Simulation summary

At the PET-OMat-S (machine-learned potential) level, NiCo2Se4(010) (C2/m, #12) (3.5-Å-thick slab) shows a surface energy of 0.26 J m⁻². According to HSE06, a neutral Ag vacancy in AgZn7Ga4 (P-3m1, #164) (48-atom cell, chemical potentials of the pure elements) (remark: doubtful: it includes the strain energy of another functional's geometry) has a formation energy of 0.51 eV. According to r2SCAN+SOC, a neutral C vacancy in Ti2Nb3CN4 (P-6m2) (40-atom cell, from the pure elements) (remark: doubtful: it includes the strain energy of another functional's geometry) has a formation energy of 0.84 eV. At the PBEsol level, Fe substituting for Rh (4-fold site) in YRh6Si4 (P-6m2) (1 in 18) shows a substitution energy E_sub of 1.28 eV. At the LDA level, Ir4Co5 (I4/mmm, #139) shows a DOS within ~0.4 eV of E_F of 1.514 states/eV per atom, a spin polarization near E_F of -0.31 % and a max. atomic spin moment m_s of 0.701 μB. According to PET-OMat-S (machine-learned potential), MnNiZnCd5 (Amm2) has a bulk modulus of 81 GPa. According to r2SCAN, TaMo2Si6(100) (C2/m, #12) (11.8-Å-thick slab) has a DOS within ~0.2 eV of E_F of 0.303 states/eV per atom. According to HSEsol, the (101) surface of Ti3Ru2 (P4/mmm) (6.0 Å film) has a theoretical band gap of 0.00 eV. According to PBEsol, La8Te11S (C2, #5) has a m_e* of 0.43 m₀. At the SevenNet-l3i5+D3(BJ) (machine-learned potential) level, Sr6TiO8 (Fm-3m, #225) shows a mean atomic volume of 16.8 Å3/atom. At the PBEsol level, Ag4C4N4TeS3 (Pm, #6) shows a mean atomic volume of 21.2 Å3/atom. At the r2SCAN level, ZrPt6Zn5(010) (Cmmm, #65) (12.0-Å-thick slab) shows a surface energy of 1.77 J m⁻².